First-principles data

At the r2SCAN+rVV10 level, HgSc2SnS6 (space group I41/amd) shows a bulk modulus of 59 GPa. According to DFT-r2SCAN, Al₁₆Mg₁₃ (space group I4̄3m, #217) has a bulk modulus of 56 GPa. At the DFT-r2SCAN level, B₂GeIrOs₄Ta₂(110) surface (space group P4/mbm, #127) shows a work function of 4.7 eV. At the r2SCAN+rVV10 level, CdS₄Zn₃ (space group Pmn2₁, #31) shows a density of 4.39 g/cm³, an energy above competing phases of 7 meV/atom and a cohesive energy of 3.24 eV/atom. According to r2SCAN+rVV10, BiO₆SbSr (space group P312, #149) has a shear modulus of 44 GPa and a Young's modulus of 115 GPa. At the DFT-r2SCAN level, CsN₃₆Si₁₈Ti₂W₇ (space group P6̄m2, #187) shows a shear modulus of 44 GPa and a Young's modulus of 109 GPa. According to DFT-r2SCAN, Ti8GaC4 (space group I4/m) has a volume of 13 Å³/atom. According to DFT-HSE06, Al₂F₁₂Sr₃ (space group Ia3̄d, #230) has a calculated band gap of 9.5 eV. According to DFT-PBEsol, CsCl-type RhIn (space group Pm-3m) has an energy of formation of -0.4 eV/atom. At the a learned potential, on a structure that the potential relaxed and DFT didn't level, BaTi4Tc6Ge2 (space group P4/mmm) shows a volume by a learned potential, on a structure that it relaxed and DFT didn't of 17.39 Å³ per atom, a formation energy by a learned potential, on a structure that it relaxed and DFT didn't of -0.283 eV per atom and an energy above rivals by a learned potential, on a structure that it relaxed and DFT didn't of 233 meV per atom. At the DFT-r2SCAN level, Ti2Sn2N (space group P-3m1) shows a density of 6.37 g/cm³, an energy above competing phases of 145 meV/atom, a cohesive energy of 4.93 eV/atom and a states at Fermi level of 0.48 per eV per atom. According to DFT-r2SCAN, tetragonal diiron boride(332) surface (space group I4/mcm, #140) has a surface energy of 2.8 J/m2. At the DFT-r2SCAN level, cubic perovskite BaNbO₃ shows a shear modulus of 99 GPa and a Young's modulus of 253 GPa. At the DFT-HSE06 level, Ba₃HfO₅ (space group P3₁21, #152) shows a volume of 19 Å³/atom. At the DFT-r2SCAN level, CuNi₁₂VZn₂ (space group P4/mmm, #123) shows a net moment of 0.3 μB/atom. According to RPBE, Ag₇Ga₃Mg₂(0001) surface (space group P3̄m1, #164) (remark: relaxed again to a volume 8% larger than its try's) has an adsorption energy of O by RPBE of 0.79 eV, an adsorption energy of CO by RPBE of -0.24 eV and an adsorption energy of O less that of CO by RPBE of 1.04 eV. According to DFT-r2SCAN, HfNi₄Zn(100) surface (space group F4̄3m, #216) (no spin) has a work function of 4.7 eV. At the DFT-r2SCAN level, RhSn(210) surface (space group P2₁3, #198) shows a surface energy of 1.2 J/m2. According to DFT-r2SCAN, N₂TiV (space group R3̄m, #166) has a mean surface energy of the equilibrium shape of 1.52 J/m², a flatness of the equilibrium shape of 1.02, an elongation of the equilibrium shape of 1, a sphericity of the equilibrium shape of 0.81 and a formation energy of a 5 nm particle of -1.491 eV per atom. According to DFT-r2SCAN, Al₉O₁₈RbTi₂ (space group P3̄m1, #164) has a net moment of 0.0 μB/atom. At the r2SCAN+rVV10 level, Al₂Na₂SSe₅Si₂Te₂ (space group P1, #1) shows a shear modulus of 11 GPa and a Young's modulus of 28 GPa. According to PET-OMat, by classical dynamics at 300 K, Mg7Fe2O9 (space group Fm-3m) (temperature: 1600) has a linear thermal expansion at 300 K in dynamics under a universal potential of 16.6 10⁻⁶/K. At the r2SCAN+rVV10 level, CsRu2Au2Ga4 (space group I4/mmm) shows a volume of 21 Å³/atom. According to DFT-r2SCAN, NdBO3 (space group Pnma) has a shear modulus of 58 GPa and a Young's modulus of 151 GPa.